Calculated properties

compound; space group; method; result
MgPd₅Pt₆ intermetallic; Immm, orthorhombic; r²SCAN; states at Fermi level with spin-orbit coupling 1.43 per eV per atom
YAuO₂ (yttrium gold oxide); R-3m, rhombohedral; r2SCAN shifted to the HSE06 gap; "refractive index at long wavelengths 2.24; electronic permittivity 5.02; refractive index at 589 nm 2.35; birefringence at long wavelengths 0.127; birefringence at 589 nm 0.191; Abbe number 14"
Cs₂HgAlBr₅ (cesium mercury aluminum bromide); I4mm, tetragonal; r2SCAN+rVV10 shifted to the HSE06 gap; "refractive index at 589 nm (across c) 1.98; refractive index at 589 nm (along c) 1.96"
Y₃Rh₄P₄ (yttrium rhodium phosphide); Immm, orthorhombic; r²SCAN; "unscreened plasma energy of free electrons 2.79 eV; least unscreened plasma energy over polarisations 1.90 eV; lowest plasmon 18.68 eV; sunlight absorbed by an opaque piece 51 %; daylight through a 10 nm film 26 %; width of hyperbolic range 0.00 eV"
Ra₂MnAs₂ (radium manganese arsenide); Ibam, orthorhombic; r2SCAN+rVV10; sizes of spin moments (with spin-orbit coupling, Mn) 4.07 μB
Ca₂MgRhO₆ (calcium magnesium rhodium oxide); P2₁/c, monoclinic; r²SCAN; "gap slope with pressure -8.6 meV/GPa; computed gap slope with log volume 1.24 eV; computed least direct gap slope with log volume 1.24 eV; log moment slope with log volume 0.21; hydrostatic bulk modulus 145 GPa"
KBaBiO₄ (potassium barium bismuth oxide); I4mm, tetragonal; r²SCAN; formation energy -1.84 eV per atom
Ba₂BiZnO₆ (barium bismuth zinc oxide); Fm-3m, cubic; r²SCAN; "electrons per atom (filled shells, Ba 5p) 5.9; band centre from the Fermi level (filled shells, Ba 5p) -10.22 eV; electrons per atom (filled shells, Bi 6s) 0.9; band centre from the Fermi level (filled shells, Bi 6s) -8.77 eV; electrons per atom (filled shells, Bi 6p) 1.1; band centre from the Fermi level (filled shells, Bi 6p) -3.84 eV"
Rb₂PbUSe₄ (rubidium lead uranium selenide); P2/m, monoclinic; r2SCAN+rVV10; "electron density of states mass 4.6 m_e; effective density of conduction states at 300 K 2.4e+20 per cm³; distance to the next conduction band of its spin 0.13 eV; hole mass 2.2 m_e; hole density of states mass 4.8 m_e; effective density of valence states at 300 K 2.6e+20 per cm³"
NbV₂Si₆ (niobium vanadium silicide); C222, orthorhombic; r²SCAN; "reflectance (450 nm) 47 %; reflectance (550 nm) 51 %; reflectance (633 nm) 51 %; reflectance (650 nm) 51 %"
Sc₂Ni₂Zn intermetallic; P4/mbm, tetragonal; r²SCAN; "field gradient Vzz (Sc) 2.37 ×10²¹ V/m²; field gradient's asymmetry (Sc) 0.04; quadrupole coupling size (Sc) 12.6 MHz; highest NQR line (Sc) 2.71 MHz; field gradient Vzz (Ni) 5.06 ×10²¹ V/m²; field gradient's asymmetry (Ni) 0.19"
kappa-Mo₄Zr₉S; -; r²SCAN; "unscreened plasma energy of free electrons 2.03 eV; least unscreened plasma energy over polarisations 1.75 eV; lowest plasmon 18.37 eV; sunlight absorbed by an opaque piece 40 %; daylight through a 10 nm film 17 %; width of hyperbolic range 0.00 eV"
BaSr₂Ga intermetallic; Cmcm, orthorhombic; r²SCAN; "mean Bader basin volume (Ba) 42.1 Å³; mean Bader basin volume (Sr) 33.1 Å³; mean Bader basin volume (Ga) 65.4 Å³"
C11H18O3; P21; r2SCAN+rVV10 shifted to the HSE06 gap; "refractive index at long wavelengths 1.60; electronic permittivity 2.56; refractive index at 589 nm 1.61; birefringence at long wavelengths 0.111; birefringence at 589 nm 0.122; Abbe number 56"
C₁₆H₁₂CdN₁₀S₂; P-1, triclinic; r2SCAN+rVV10; "elastic constant (C11) 28.4 GPa; elastic constant (C12) 12.5 GPa; elastic constant (C13) 11.5 GPa; elastic constant (C22) 21.8 GPa; elastic constant (C23) 14.6 GPa; elastic constant (C33) 24.7 GPa"
C₁₂H₉N₂O₅PV; P2₁/m, monoclinic; r2SCAN+rVV10; formation energy -0.60 eV per atom
CoInTiS₃ (cobalt indium titanium sulfide); P2₁/m, monoclinic; r²SCAN; "shear modulus 22.0 GPa; Young's modulus 53.5 GPa; Poisson ratio 0.22; density 4.29 g/cm³; hydrostatic bulk modulus 26.0 GPa; universal anisotropy index 2.6"
MgAg3Al2; P4/mmm; r²SCAN; volume 16.7 Å³ per atom
ZrRuIrSn intermetallic; I-4m2, tetragonal; r²SCAN; "interband ε2 (3 eV) 25; interband ε2 (5 eV) 14"
Cu2CdGeTe2Se2; C2; r2SCAN+rVV10; mean electron effective mass 0.06 electron masses
Na₂P₂S₆; P2₁/m, monoclinic; r²SCAN; "elastic constant (C11) 30.3 GPa; elastic constant (C12) 4.2 GPa; elastic constant (C13) 3.8 GPa; elastic constant (C22) 22.0 GPa; elastic constant (C23) 9.6 GPa; elastic constant (C33) 30.7 GPa"
Y₂Ru₅AlSi₂ (yttrium ruthenium aluminum silicide); P4/mbm, tetragonal; r²SCAN; "nearest neighbours (Ru–Si) 2.37 Å; nearest neighbours (Ru–Al) 2.69 Å; nearest neighbours (Y–Si) 2.80 Å"
Zr5P2S4; R-3m; r2SCAN+rVV10; "field gradient Vzz (P) -0.07 ×10²¹ V/m²; field gradient's asymmetry (P) 0.00"
Ti₃Ir₂Pd intermetallic; P4/mmm, tetragonal; r²SCAN; "unscreened plasma energy of free electrons 4.20 eV; least unscreened plasma energy over polarisations 3.05 eV; lowest plasmon 11.62 eV; sunlight absorbed by an opaque piece 42 %; daylight through a 10 nm film 19 %; width of hyperbolic range 0.00 eV"